Calculated properties

Ruddlesden-Popper Ba<sub>2</sub>ZrO<sub>4</sub>, strained +4.5% in shear between [110] and [001] / HSE06 / calculated E<sub>gap</sub> 4.62 eV